Simulation summary

optB88-vdW//r2SCAN+rVV10 predicts that a full inhibitor layer of aniline (bound by aniline → C6H6N* + H*) on bare a-HfO2 (in-plane cell area 1.19 nm², areal density of 1.7 molecules/nm²) (remark: r2SCAN+rVV10 missed its lab check on layers' densities and losses; one patch of a glass that a learned potential made) has an average ΔE of reaction per molecule of -1.96 eV and a reaction energy for reinstating the most weakly bound molecule in the layer of -2.32 eV.
r2SCAN+rVV10 gives a full inhibitor layer of tris(dimethylamino)(methyl)silane (bound by SiMe(NMe2)3 → SiC5H15N2* + C2H6N*) on bare W(110) (1.48 nm² cell, 1.3 molecules per nm²) (remark: this method missed its lab check on layers' densities and losses) an average ΔE of reaction per molecule of -3.28 eV and a reaction energy for reinstating the most weakly bound molecule in the layer of -2.68 eV.
r2SCAN+rVV10 predicts that a full inhibitor layer of hexamethyldisilazane (bound by SiMe3(NHSiMe3) → SiC3H10N* + SiC3H9*) on bare Mo(110) (1.54 nm² cell, 1.3 molecules per nm²) (remark: this method missed its lab check on layers' densities and losses) has an average ΔE of reaction per molecule of -2.45 eV and a reaction energy for reinstating the most weakly bound molecule in the layer of -2.40 eV.